First-principles data

## CaClI (space group C2/m)
DFT-LDA results
remark: doubtful: it includes the strain energy of another functional's geometry
enthalpy of formation: -2.28 eV per atom